Calculated properties

gaseous MoHCl2, name: dichlorohydridomolybdenum; binary-encounter-Bethe (BEB) theory on Hartree-Fock orbitals with an ωB97M-V threshold (remark: not checked against measurements; Hartree-Fock's electronic state may differ from DFT's); total cross section for ionization by electron impact at 70 eV: 11.0 Å²; total cross section for ionization by electron impact at 100 eV: 10.6 Å²; total cross section for ionization by electron impact at 200 eV: 8.37 Å²; total cross section for ionization by electron impact at 500 eV: 4.88 Å²; total cross section for ionization by electron impact at 1000 eV: 2.95 Å²
NaCl-type Al₀.₇₅Sc₀.₂₅N with zinc substituting for 4.17% of the cations and oxygen for 4.17% of the anions, zero pressure, one Al₃₄Sc₁₂Zn₂N₄₆O₂ SQS; r2SCAN+rVV10; mean Al charge state from Bader partitioning, positive for electron loss: 2.53 e; mean Sc charge state from Bader partitioning, positive for electron loss: 1.90 e; mean Zn charge state from Bader partitioning, positive for electron loss: 1.19 e; mean N charge state from Bader partitioning, positive for electron loss: -2.34 e; mean O charge state from Bader partitioning, positive for electron loss: -1.65 e